Simulation summary

| crystal | space group | system | theory | remark | result |
|---|---|---|---|---|---|
| Br1 Cu2 Se1 | #160 | (11-20)-oriented surface, 3.9 Å thick layer | rSCAN | - | DOS within ~0.2 eV of EF 0.922 states/eV per atom |
| Ga2 In2 S1 Se3 | - | isolated sheet | PBEsol | doubtful | orientationally averaged effective hole mass (harmonic average) 0.289 m_0 |
| CdZnTe2 | R3m | neutral Cd vacancy, 28-atom cell, from the pure elements | r2SCAN+D3(BJ) | doubtful: it includes the strain energy of another functional's geometry | E_f 2.7 eV |
| zinc germanium nitride | #160 | substitutional O on the N site (next to 3 Ge and 1 Zn), substitution level 1/14 | LDA | - | energy of substitution -1.0 eV |
| Pd1 Pt1 Si2 | #31 | - | PBE | - | DOS within ~0.2 eV of EF 0.231 states/eV per atom |
| Al3 Ni1 Ru1 | #107 | (110)-oriented surface, 6.5 Å thick layer | PBE | - | workfunction 4.8 eV |
| Ir1 Mn1 | #123 | - | BLYP | - | DOS within ~0.2 eV of EF 0.955 states/eV per atom; average vF 5.086 10⁵ m/s; spin polarization near EF 12.58 %; maximum local spin moment 1.119 Bohr magnetons |
| Si1 Sn1 | #186 | - | PBEsol | - | cell volume per atom 27 Å^3/atom |